formula	case	theory	remark	result
freestanding ZrO2 membrane with (010) faces and 4 cation layers, derived from the centrosymmetric Pbcn polymorph	orientation given in the axes of a 5.0 × 5.6 × 5.2 Å cell, both faces clean	HSE06 on r2SCAN+rVV10 geometries	not checked against measurements; the Pbcn crystal isn't quite a minimum; it may have no barrier to the lower form; only metastable	surface energy σ (mean of both faces) 2.43 J/m2; relative energy ΔE referenced to monoclinic P21/c bulk 1099.0 meV per cation; abs. face-to-face vacuum-level offset 0.01 eV
free-standing (001) slab of polar orthorhombic (Pca21) HfO2 with 6 cation layers	polar c axis, -1.5% in-plane biaxial strain, 1 OH⁻ on the P+ face and 1 H⁺ on the P− face per 25 Å²	LDA on r2SCAN+rVV10 geometries	not checked against measurements	surface energy σ (mean of both faces, relative to the equally strained crystal and free H2O at 0 K) 1.38 J/m2; energy relative to the bulk monoclinic (P21/c) phase without strain and free H2O at 0 K 414.4 meV per cation; total energy of the uncleaved crystal at matching strain relative to that of undeformed monoclinic bulk (space group P21/c) 49.7 meV per cation